Computed values

SevenNet-l3i5+D3(BJ) (machine-learned potential) gives Y<sub>2</sub>BiNbO<sub>7</sub> [Imma] a formation energy from the elements of -2.8 eV atom⁻¹.
SevenNet-0 (machine-learned potential) predicts that BaSr2Ti3O9 [P-3m1] has a θ<sub>D</sub>^el of 612.5 K.
PBEsol gives Ti<sub>2</sub>NbN<sub>3</sub> [I4/mmm] (remark: doubtful: it includes the strain energy of another functional's geometry) a formation energy from the elements of -1.9 eV atom⁻¹.
PBEsol+D3(BJ) gives In<sub>2</sub>Al<sub>3</sub>GaN<sub>6</sub> [Cm] (remark: doubtful) a direction-averaged hole mass m<sub>h</sub> (harmonic mean) of 0.526 m_0.
PET-OMat-S (machine-learned potential) gives TiNbW2Al12 [I4/mmm] a compression modulus of 129 GPa.
HSE06 predicts that a sheet of Zr8S8Te3Se5 has a calculated band gap of 0.7 eV.
PBEsol gives the (110) surface of tetrataenite (NiFe) (5.2-Å-thick slab) a work function of 4.8 eV.
mBJ predicts that MgZnSi<sub>2</sub>O<sub>6</sub> [C2/c] (remark: doubtful) has a direction-averaged hole mass m<sub>h</sub> (harmonic mean) of 6.088 m_0.
r²SCAN+D3(BJ)-ATM predicts that Hf<sub>2</sub>Sn<sub>2</sub>Se<sub>3</sub>S<sub>5</sub> [Cm] (remark: doubtful: it includes the strain energy of another functional's geometry) has a formation energy from the elements of -1.1 eV atom⁻¹.
r²SCAN predicts that HfZrH<sub>4</sub> [C2/m] has a D(E) averaged from about 0.2 eV below to about 0.2 eV above E<sub>F</sub> of 0.178 states/eV per atom.
LDA gives a neutral O vacancy (site 3 of 3) in Ta2O5 [Cmmm] (28-atom cell, Ta-rich) (remark: doubtful: it includes the strain energy of another functional's geometry) a formation energy of 2.8 eV.
r²SCAN+D4 gives the (001) surface of rock-salt YbTe (6.2-Å-thick slab) (remark: 4f levels left out) an ionization potential (IP) of 5.2 eV.
PBE predicts that the (001) surface of Hf<sub>3</sub>CN<sub>2</sub> [I4/mmm] (13.8-Å-thick slab) has a D(E) averaged from about 0.2 eV below to about 0.2 eV above E<sub>F</sub> of 0.251 states/eV per atom.
PET-OMAD-S (machine-learned potential) gives Hf<sub>2</sub>V<sub>2</sub>CN<sub>3</sub> [C2/m] a V/N of 10 Å³/atom.
r²SCAN predicts that the (001) surface of C49 TiSi2 [Cmcm] (7.1 Å film) (remark: doubtful: it includes the strain energy of another functional's geometry) has a surface formation energy of 1.7 J/m2.
LDA predicts that the (110) surface of Mg<sub>2</sub>CeLa [Fm-3m] (5.4-Å-thick slab) (remark: doubtful: it includes the strain energy of another functional's geometry) has a surface formation energy of 0.8 J/m2.